Formula; Case; Theory; Remark; Initial-state O 1s core-level shift (CLS) from the mean O binding energy in the defect-free film [eV]; O 1s binding energy shift without final-state effects, relative to the same atom in the absence of the defect [eV]
amorphous 2:1:2 indium-gallium-zinc oxide; "O atom (neighbours Zn at 1.97 Å (which has 4 O), Zn at 2.03 Å (4 O), In at 2.20 Å (5 O), In at 2.23 Å (6 O); 2.71 Å from the defect) at interstitial H (charge -1; as H on metal; nearest metals In at 1.9 Å, In at 2.0 Å, Zn at 3.1 Å, Zn at 3.3 Å and Zn at 3.5 Å)"; r2SCAN; "not checked against measurements; a learned potential made the glass; usually not the lowest form at this charge; includes a lasting rearrangement of the glass; without the cell's charged background, about 0.2 eV higher per unit of positive charge; with the core hole its sign may differ"; -0.21; -0.26
a-InGaZnO4 at a low density of 4.75 g/cm³; "O atom (bonded to 1 In, 1 Ga and 1 Zn; 2.76 Å from the defect) at an O vacancy holding two H (charge 0; as two H on metals; the missing O was bonded to 2 In, 1 Ga and 1 Zn; nearest metals In at 2.0 Å, Ga at 2.3 Å, In at 2.5 Å, Zn at 2.5 Å and Zn at 3.4 Å)"; r2SCAN; "not checked against measurements; a learned potential made the glass; with the core hole its sign may differ"; -0.39; 0.03
amorphous 1:3:2 indium-gallium-zinc oxide; "O atom (bonded to 1 In, 1 Ga and 1 Zn; 3.24 Å from the defect) at an O vacancy (charge +2; the missing O was bonded to 1 In and 2 Ga; nearest metals Ga at 2.3 Å, In at 2.3 Å, Ga at 2.8 Å, Ga at 3.2 Å and Ga at 3.2 Å)"; r2SCAN; "not checked against measurements; a learned potential made the glass; without the cell's charged background, about 0.2 eV higher per unit of positive charge; with the core hole its sign may differ"; 0.09; 0.09
amorphous 4:2:3 indium-gallium-zinc oxide; "O atom (neighbours Zn at 1.88 Å (which has 4 O), Zn at 1.90 Å (4 O), Zn at 1.95 Å (4 O); 2.34 Å from the defect) at interstitial H (charge -1; as H on metal; nearest metals Ga at 1.6 Å, Zn at 2.0 Å, In at 2.7 Å, Zn at 3.0 Å and Zn at 3.3 Å)"; r2SCAN; "not checked against measurements; a learned potential made the glass; usually not the lowest form at this charge; without the cell's charged background, about 0.2 eV higher per unit of positive charge; with the core hole its sign may differ"; -0.08; -1.49
indium zinc oxide (amorphous, 1 In per 3 Zn); "O atom (neighbours Zn at 1.96 Å (which has 4 O), Zn at 2.08 Å (4 O), In at 2.12 Å (6 O), In at 2.37 Å (5 O); 2.51 Å from the defect) at interstitial H (charge -1; as H on metal; nearest metals Zn at 1.7 Å, In at 1.9 Å, Zn at 2.6 Å, Zn at 2.8 Å and Zn at 3.2 Å)"; r2SCAN; "not checked against measurements; a learned potential made the glass; usually not the lowest form at this charge; without the cell's charged background, about 0.2 eV higher per unit of positive charge; with the core hole its sign may differ"; -0.48; -0.56
amorphous In-Ga-Zn oxide (In:Ga:Zn = 1:1:2); "O atom (bonded to 1 In, 1 Ga and 2 Zn; 3.69 Å from the defect) at interstitial H (charge +1; as a hydroxyl; nearest metals Ga at 2.3 Å, Zn at 2.4 Å, Zn at 2.5 Å, Zn at 2.6 Å and In at 3.1 Å)"; r2SCAN; "not checked against measurements; a learned potential made the glass; without the cell's charged background, about 0.2 eV higher per unit of positive charge; with the core hole its sign may differ"; -0.39; 0.18
gallium zinc oxide (amorphous, 5 Ga per 1 Zn); "O atom (bonded to 2 Ga and 1 Zn; 3.06 Å from the defect) at interstitial H (charge -1; as H on metal; nearest metals Ga at 1.5 Å, Ga at 1.8 Å, Ga at 3.0 Å, Ga at 3.1 Å and Ga at 3.2 Å)"; r2SCAN; "not checked against measurements; a learned potential made the glass; usually not the lowest form at this charge; without the cell's charged background, about 0.2 eV higher per unit of positive charge; with the core hole its sign may differ"; -0.45; -0.34
amorphous 2:1:3 indium-gallium-zinc oxide; "O atom (bonded to 2 In and 2 Zn; 2.76 Å from the defect) at interstitial H (charge +1; as a hydroxyl; nearest metals Zn at 2.3 Å, Zn at 2.4 Å, Ga at 2.5 Å, In at 2.9 Å and In at 2.9 Å)"; r2SCAN; "not checked against measurements; a learned potential made the glass; without the cell's charged background, about 0.2 eV higher per unit of positive charge; with the core hole its sign may differ"; -0.10; 0.11
amorphous In-Ga-Zn oxide (In:Ga:Zn = 10:1:1); "O atom (bonded to 4 In; 2.81 Å from the defect) at interstitial H (charge -1; as H on metal; nearest metals In at 1.7 Å, In at 2.2 Å, Zn at 2.3 Å, Zn at 3.4 Å and In at 3.5 Å)"; r2SCAN; "not checked against measurements; a learned potential made the glass; usually not the lowest form at this charge; includes a lasting rearrangement of the glass; without the cell's charged background, about 0.2 eV higher per unit of positive charge; with the core hole its sign may differ"; -0.02; -0.17
amorphous 4:1:1 indium-gallium-zinc oxide; "O atom (bonded to 1 In, 1 Ga and 1 Zn; 3.29 Å from the defect) at an O vacancy holding one H (charge -1; as H on metal; the missing O was bonded to 2 In, 1 Ga and 1 Zn; nearest metals Zn at 1.8 Å, In at 1.8 Å, Zn at 2.5 Å, In at 2.7 Å and In at 3.5 Å)"; r2SCAN; "not checked against measurements; a learned potential made the glass; it may ionize in a larger cell; metals trap two of the electrons, and in HSE06 such forms are almost never as stable as charge +1; without the cell's charged background, about 0.2 eV higher per unit of positive charge; with the core hole its sign may differ"; 0.06; -0.24
amorphous Ga2O3; "O atom (neighbours Ga at 1.86 Å (which has 5 O), Ga at 1.87 Å (4 O), Ga at 1.90 Å (4 O); 2.38 Å from the defect) at an O vacancy holding one H (charge +1; as H on metal; the missing O was bonded to 4 Ga; nearest metals Ga at 1.8 Å, Ga at 2.1 Å, Ga at 2.2 Å, Ga at 2.3 Å and Ga at 3.4 Å)"; r2SCAN; "not checked against measurements; a learned potential made the glass; without the cell's charged background, about 0.2 eV higher per unit of positive charge; with the core hole its sign may differ"; 0.57; 0.77
gallium zinc oxide (amorphous, 1 Ga per 5 Zn); "O atom (bonded to 2 Ga and 2 Zn; 3.24 Å from the defect) at an O vacancy (charge +2; the missing O was bonded to 4 Zn; nearest metals Zn at 2.4 Å, Zn at 2.5 Å, Zn at 2.5 Å, Zn at 2.7 Å and Zn at 3.6 Å)"; r2SCAN; "not checked against measurements; a learned potential made the glass; without the cell's charged background, about 0.2 eV higher per unit of positive charge; with the core hole its sign may differ"; 1.00; 0.29
amorphous 2:1:1 indium-gallium-zinc oxide; "O atom (bonded to 2 In and 2 Zn; 3.83 Å from the defect) at interstitial H (charge -1; as H on metal; nearest metals Zn at 1.6 Å, In at 2.0 Å, In at 2.4 Å, Zn at 2.8 Å and Ga at 3.7 Å)"; r2SCAN; "not checked against measurements; a learned potential made the glass; usually not the lowest form at this charge; includes a lasting rearrangement of the glass; without the cell's charged background, about 0.2 eV higher per unit of positive charge; with the core hole its sign may differ"; -0.28; -0.01
amorphous 5:1:3 indium-gallium-zinc oxide; "O atom (bonded to 2 In and 2 Zn; 3.38 Å from the defect) at interstitial H (charge +1; as a hydroxyl; nearest metals Ga at 2.4 Å, Zn at 2.5 Å, Zn at 2.6 Å, Zn at 3.1 Å and Ga at 3.2 Å)"; r2SCAN; "not checked against measurements; a learned potential made the glass; includes a lasting rearrangement of the glass; without the cell's charged background, about 0.2 eV higher per unit of positive charge; with the core hole its sign may differ"; 0.28; 0.01
amorphous 1:2:1 indium-gallium-zinc oxide; "O atom (bonded to 1 In and 2 Ga; to 1 In, 2 Ga and 1 Zn without the defect; 3.45 Å from the defect) at interstitial H (charge +1; as a hydroxyl; nearest metals Zn at 2.3 Å, Ga at 2.5 Å, In at 2.7 Å, Zn at 2.8 Å and Ga at 3.0 Å)"; r2SCAN; "not checked against measurements; a learned potential made the glass; includes a lasting rearrangement of the glass; without the cell's charged background, about 0.2 eV higher per unit of positive charge; with the core hole its sign may differ"; -0.07; 0.03
amorphous 1:4:1 indium-gallium-zinc oxide; "O atom (bonded to 3 Ga; 2.83 Å from the defect) at an O vacancy holding one H (charge +1; as H on metal; the missing O was bonded to 3 Ga; nearest metals Ga at 1.8 Å, Ga at 2.0 Å, Ga at 2.1 Å, Ga at 2.8 Å and Ga at 3.4 Å)"; r2SCAN; "not checked against measurements; a learned potential made the glass; without the cell's charged background, about 0.2 eV higher per unit of positive charge; with the core hole its sign may differ"; 0.31; 0.09
indium gallium oxide (amorphous, 1 In per 5 Ga); "O atom (neighbours Ga at 1.87 Å (which has 4 O), Ga at 1.93 Å (4 O), Ga at 2.01 Å (4 O); 1.69 Å from the defect) at an O vacancy (charge +2; the missing O was bonded to 3 Ga; nearest metals Ga at 1.7 Å, Ga at 2.1 Å, Ga at 2.2 Å, Ga at 2.4 Å and Ga at 3.2 Å)"; r2SCAN; "not checked against measurements; a learned potential made the glass; without the cell's charged background, about 0.2 eV higher per unit of positive charge; with the core hole its sign may differ"; 1.10; 1.36
indium gallium oxide (amorphous, 2 In per 1 Ga); "O atom (bonded to 2 In and 2 Ga; 3.55 Å from the defect) at interstitial H (charge +1; as a hydroxyl; nearest metals In at 2.4 Å, In at 2.6 Å, In at 2.7 Å, In at 2.7 Å and Ga at 2.9 Å)"; r2SCAN; "not checked against measurements; a learned potential made the glass; without the cell's charged background, about 0.2 eV higher per unit of positive charge; with the core hole its sign may differ"; 0.47; 0.10
amorphous 3:1:2 indium-gallium-zinc oxide; "O atom (bonded to 3 In; 2.70 Å from the defect) at an O vacancy holding two H (charge 0; as two H on metals; the missing O was bonded to 2 In and 1 Ga; nearest metals In at 1.8 Å, Ga at 2.1 Å, In at 2.4 Å, Ga at 3.1 Å and Zn at 3.4 Å)"; r2SCAN; "not checked against measurements; a learned potential made the glass; includes a lasting rearrangement of the glass; with the core hole its sign may differ"; -0.23; 0.24
indium zinc oxide (amorphous, 1 In per 1 Zn); "O atom (bonded to 3 In and 1 Zn; 2.77 Å from the defect) at interstitial H (charge -1; as H on metal; nearest metals In at 1.8 Å, In at 2.0 Å, In at 2.9 Å, In at 2.9 Å and In at 3.0 Å)"; r2SCAN; "not checked against measurements; a learned potential made the glass; usually not the lowest form at this charge; without the cell's charged background, about 0.2 eV higher per unit of positive charge; with the core hole its sign may differ"; -0.18; -0.05
indium gallium oxide (amorphous, 3 In per 1 Ga); "O atom (bonded to 2 In and 1 Ga; 3.73 Å from the defect) at an O vacancy holding one H (charge +1; as H on metal; the missing O was bonded to 1 In and 2 Ga; nearest metals Ga at 2.1 Å, In at 2.3 Å, Ga at 2.7 Å, Ga at 3.3 Å and In at 3.5 Å)"; r2SCAN; "not checked against measurements; a learned potential made the glass; without the cell's charged background, about 0.2 eV higher per unit of positive charge; with the core hole its sign may differ"; -0.13; 0.03
amorphous In-Ga oxide (In:Ga = 1:1); "O atom (bonded to 3 In and 1 Ga; 2.69 Å from the defect) at an O vacancy holding two H (charge +2; as one H on metal and a hydroxyl; the missing O was bonded to 1 In and 2 Ga; nearest metals Ga at 1.6 Å, In at 2.1 Å, Ga at 2.7 Å, Ga at 3.0 Å and In at 3.2 Å)"; r2SCAN; "not checked against measurements; a learned potential made the glass; without the cell's charged background, about 0.2 eV higher per unit of positive charge; with the core hole its sign may differ"; 0.07; 0.14
amorphous In-Ga-Zn oxide (In:Ga:Zn = 5:1:6); "O atom (bonded to 3 In; 3.48 Å from the defect) at interstitial H (charge +1; as a hydroxyl; nearest metals Zn at 2.4 Å, Zn at 2.4 Å, In at 2.5 Å, Zn at 2.8 Å and In at 2.9 Å)"; r2SCAN; "not checked against measurements; a learned potential made the glass; without the cell's charged background, about 0.2 eV higher per unit of positive charge; with the core hole its sign may differ"; -0.02; -0.01
amorphous 1:1:4 indium-gallium-zinc oxide; "O atom (bonded to 4 Zn; to 3 Zn without the defect; 3.60 Å from the defect) at an O vacancy holding two H (charge 0; as two H on metals; the missing O was bonded to 4 Zn; nearest metals Zn at 1.9 Å, Zn at 2.0 Å, Zn at 2.1 Å, Zn at 2.1 Å and Zn at 3.7 Å)"; r2SCAN; "not checked against measurements; a learned potential made the glass; includes a lasting rearrangement of the glass; with the core hole its sign may differ"; -0.21; 0.30
indium zinc oxide (amorphous, 2 In per 1 Zn); "O atom (bonded to 3 In; 2.63 Å from the defect) at interstitial H (charge -1; as H on metal; nearest metals Zn at 1.6 Å, In at 2.1 Å, In at 3.1 Å, In at 3.6 Å and Zn at 3.6 Å)"; r2SCAN; "not checked against measurements; a learned potential made the glass; usually not the lowest form at this charge; without the cell's charged background, about 0.2 eV higher per unit of positive charge; with the core hole its sign may differ"; -0.82; -0.33
amorphous In-Ga-Zn oxide (In:Ga:Zn = 3:2:1); "O atom (neighbours Ga at 1.82 Å (which has 4 O), In at 2.11 Å (6 O), In at 2.21 Å (4 O); 2.77 Å from the defect) at interstitial H (charge -1; as H on metal; nearest metals In at 1.7 Å, Zn at 2.8 Å, In at 3.1 Å, Ga at 3.2 Å and Ga at 3.2 Å)"; r2SCAN; "not checked against measurements; a learned potential made the glass; usually not the lowest form at this charge; without the cell's charged background, about 0.2 eV higher per unit of positive charge; with the core hole its sign may differ"; -0.58; -0.71
amorphous In-Ga-Zn oxide (In:Ga:Zn = 3:1:1); "O atom (bonded to 3 In and 1 Zn; 2.54 Å from the defect) at an O vacancy holding two H (charge +2; as one H on metal and a hydroxyl; the missing O was bonded to 3 In; nearest metals In at 1.8 Å, In at 2.5 Å, In at 2.7 Å, Zn at 3.3 Å and In at 3.5 Å)"; r2SCAN; "not checked against measurements; a learned potential made the glass; without the cell's charged background, about 0.2 eV higher per unit of positive charge; with the core hole its sign may differ"; -0.17; 0.24